| Crystal | Functional | Remark | Thermodynamic threshold energy at 0 K [eV] |
|---|---|---|---|
| gas-phase dissociative ionization e⁻ + CrO2Me2 → CrO2Me⁺ (rearranged) + CH3 + 2 e⁻ | CCSD(T)//ωB97X-D3(BJ) | not checked against measurements; some of this molecule's thresholds have a large triples correction; spin-contaminated | 10.70 |
| gas-phase dissociative ionization e⁻ + TeCl(SMe) → Te(SMe) + Cl⁺ + 2 e⁻ | B2GP-PLYP-D3(BJ)//ωB97X-D3(BJ) | not checked against measurements | 15.43 |
| gas-phase dissociative electron attachment e⁻ + BCl2(OPh) → BCl(OPh)⁻ + Cl | ωB97M-V//ωB97X-D3(BJ) | not checked against measurements | 3.98 |
| dissociative (e,2e) ionization of gas-phase AlF2(NH2) to NH2⁺ and neutral AlF2 | CCSD(T)//ωB97X-D3(BJ) | not checked against measurements | 15.75 |